Task: estimate the SG4 result for Cs$_3$As (space group P6$_3$cm).
Answer: enthalpy of formation -0.23 eV atom⁻¹

Task: estimate the GGA-PBEsol result for the (100) surface of RbAgI$_2$ (space group I$\bar{4}$m2) (4.5 Å thick layer).
Answer: E$_{vac}$ − E$_{CBM}$ 2.87 eV

Q: What does HSE give for a neutral P$_{\mathrm{S}}$ center in Cs$_3$PS$_3$ (space group R3m) (28-atom host supercell, chemical potentials taken from the elemental phases)?
A: The ΔE$_f$ is 2.24 eV.

Task: estimate the GGA-PBEsol result for Sc$_2$HfIn (space group P4/mmm).
Answer: Debye temperature Θ$_D$ from the average sound velocity 301.1 K

Task: estimate the BLYP result for CoNi (space group R$\bar{3}$m).
Answer: density of states within about 0.4 eV of the Fermi energy 1.234 states/eV per atom, spin polarization near the Fermi level -61.26 % and maximum spin magnetic moment on a single atom 1.598 μ_B
Experimentally, CoNi (Fm-3m) has an ordered moment of 1.8 μB (for Co, neutron diffraction).

Task: estimate the r²SCAN+D3(BJ) result for the (100) surface of Y$_2$Al$_3$Si$_2$ (space group C2/m) (19.8 Å thick layer).
Answer: surface energy σ 1.55 J m-2

Task: estimate the HSE result for SrZn$_2$Al$_6$ (space group P4/mmm) (remark: doubtful).
Answer: density of states within about 0.4 eV of the Fermi energy 0.346 states/eV per atom

Q: What does BLYP give for a Pb$_{\mathrm{Ga}}$ center (site 4 of 4) in In$_2$Ga$_4$P$_5$Sb (space group Cm) (1/12 substitution) (remark: doubtful: it includes the strain energy of another functional's geometry)?
A: The substitution energy is 1.49 eV.

Task: estimate the r²SCAN result for the (110) surface of Zr$_3$ZnIn$_2$ (space group P4/mmm) (4.4 Å thick layer).
Answer: average nearest-neighbor distance 2.911 Å, distance between the top and bottom atomic planes of the slab 2.383 Å and minimum distance between any two atoms 2.698 Å

Task: estimate the PET-MAD-S 1.6 (machine-learned potential) result for TlZnCl$_3$ (space group C2/m).
Answer: enthalpy of formation -1.34 eV atom⁻¹

Task: estimate the HISS result for NbPd$_6$Zn (space group P4/mmm).
Answer: density of states within about 0.4 eV of the Fermi energy 0.193 states/eV per atom

Task: estimate the SCAN+rVV10 result for the (11$\bar{2}$0) surface of MgCuP (space group P6$_3$mc) (11.8 Å thick layer) (remark: doubtful: it includes the strain energy of another functional's geometry).
Answer: surface energy σ 1.01 J m-2

Task: estimate the r²SCAN result for Sr$_3$RuFe$_2$O$_9$ (space group P$\bar{3}$m1).
Answer: lattice constant a 5.493 Å and lattice constant c 6.744 Å

Task: estimate the r²SCAN+rVV10 result for TaMoRh8 (space group Cmmm).
Answer: enthalpy of formation -0.15 eV atom⁻¹

Task: estimate the HSE result for Cs2PtCl2Br2 (space group Pmm2).
Answer: VRH shear modulus G 5.32 GPa, VRH-averaged elastic modulus E 13.35 GPa, polycrystalline Poisson's ratio ν (Hill average) 0.254, polycrystalline longitudinal sound velocity 2.011 km/s, S-wave velocity of the polycrystalline material 1.154 km/s and Debye temperature Θ$_D$ from the average sound velocity 110.6 K

Q: What does GGA-PBEsol give for a 2D slab of Hf$_2$TiS$_5$Se?
A: The ionisation energy is 5.86 eV.